DFT results

r2SCAN meta-GGA gives Hf₆RbN₇ [R3m, No. 160] a total magnetic moment per atom of 0.00 μ_B/atom.
r²SCAN+rVV10 gives Al₃ScN₄ [Cm, No. 8] a total magnetic moment per atom of 0.00 μ_B/atom.
r²SCAN+rVV10 predicts that CdRa₂O₃ [Immm, No. 71] has a total magnetic moment per atom of 0.00 μ_B/atom.
r2SCAN meta-GGA gives ZnNiLa [C2/m, No. 12] a total magnetic moment per atom of 0.00 μ_B/atom.
r2SCAN meta-GGA predicts that Ti₂₀SbS₃₆ [P3̄m1, No. 164] has a total magnetic moment per atom of 0.00 μ_B/atom.
r2SCAN meta-GGA gives Al5B8 [I4/mmm] a total magnetic moment per atom of 0.00 μ_B/atom.
r2SCAN meta-GGA predicts that MgCa₅Li₈Si₄N₁₂ [C2/m, No. 12] has a total magnetic moment per atom of 0.00 μ_B/atom.
r²SCAN+rVV10 gives MgSb₈ [R3̄, No. 148] a total magnetic moment per atom of 0.00 μ_B/atom.
r2SCAN meta-GGA gives MnWB [Pnma, No. 62] a total magnetic moment per atom of 0.64 μ_B/atom.
r2SCAN meta-GGA predicts that ScAgYNaO₄ [P2₁/m, No. 11] has a total magnetic moment per atom of 0.00 μ_B/atom.
r²SCAN+rVV10 gives aluminum arsenate [R3̄, No. 148] a total magnetic moment per atom of 0.00 μ_B/atom.
r²SCANh gives Al₈C₃N₄ [Cm, No. 8] a total magnetic moment per atom of 0.00 μ_B/atom.
HSEsol predicts that IrGa₅Si₃O₁₅ [P2₁/m, No. 11] has a total magnetic moment per atom of 0.00 μ_B/atom.
r2SCAN meta-GGA gives Al₂NiSc [Cmcm, No. 63] a total magnetic moment per atom of 0.00 μ_B/atom.
r²SCAN+D4 gives Lu₂C [P4₂/mnm, No. 136] a total magnetic moment per atom of 0.00 μ_B/atom.
r2SCAN meta-GGA gives K3Ge13Si4 [Fd-3m] a total magnetic moment per atom of 0.00 μ_B/atom.
r2SCAN meta-GGA predicts that Sn₈Pd₄Ni₄NbZr₇ [Imm2, No. 44] has a total magnetic moment per atom of 0.00 μ_B/atom.
r2SCAN meta-GGA gives Ta9Si2B9 [Cmmm] a total magnetic moment per atom of 0.00 μ_B/atom.
r2SCAN meta-GGA predicts that Hg2Nb2O7 [C2/c] has a total magnetic moment per atom of 0.00 μ_B/atom.
r2SCAN meta-GGA gives HgAg₂SiSe₂S₂ [C2, No. 5] a total magnetic moment per atom of 0.00 μ_B/atom.
r²SCAN+rVV10 predicts that Mg₃TeSe₂ [Cmcm, No. 63] has a total magnetic moment per atom of 0.00 μ_B/atom.
r²SCAN+rVV10 gives NaCdIn3(P2S6)3 [R3] a total magnetic moment per atom of 0.00 μ_B/atom.
r²SCAN+U gives Ba₄Ni₄SiO₂₈P₇ [P1, No. 1] (remark: the magnetic order is undecided) a total magnetic moment per atom of 0.11 μ_B/atom.
r²SCANh gives antiperovskite SnCa₃O [Pm3̄m, No. 221] a total magnetic moment per atom of 0.00 μ_B/atom.